Computed values

Calculations on MgB2SiN4 (space group I-42m) with r²SCAN yield a shear modulus (Hill average) of 171.7 GPa, a Young's modulus (Hill average) of 425.1 GPa, an elastic constant C11 of 413.5 GPa, an elastic constant C12 of 187.8 GPa and an elastic constant C13 of 189.1 GPa.

Calculations on CoIrSr (space group Imma) with SevenNet-0 (machine-learned potential) yield a shear modulus (Hill average) of 11.86 GPa, a Young's modulus (Hill average) of 33.91 GPa, a Poisson's ratio (Hill average) of 0.430, a longitudinal speed of sound in a polycrystal of 3.062 km/s, a transverse speed of sound in a polycrystal of 1.075 km/s and an elastic Debye temperature of 138.1 K.